Simulation summary

Crystal  System  Functional  Remark  Result
unsupported (001) nanosheet comprising 4 cationic layers of m-ZrO2 (P21/c)  relaxed in-plane lattice parameters, as-cut surface areas, clean surfaces  r²SCAN+rVV10  not checked against measurements; the film left that phase as it relaxed, and what it became depends on the search  mean surface M–(μ_2-O) bond distance 1.98 Å; mean Bader charge of 2-coordinate oxygen at the surface -1.24 e; mean surface M–(μ_4-O) bond distance 2.23 Å; mean Bader charge of 4-coordinate oxygen at the surface -1.38 e
unsupported (110) nanosheet comprising 5 cationic layers of m-HfO2 (P21/c)  clean surface  r²SCAN+rVV10  not checked against measurements  average bond length of 2-fold coordinated O at the surface with the higher vacuum level 2.01 Å; mean atoms-in-molecules (AIM) charge per O atom bonded to 2 cations at the face whose vacuum level lies higher -1.25 e; average bond length of 3-fold coordinated O at the surface with the higher vacuum level 2.16 Å; mean atoms-in-molecules (AIM) charge per O atom bonded to 3 cations at the face whose vacuum level lies higher -1.34 e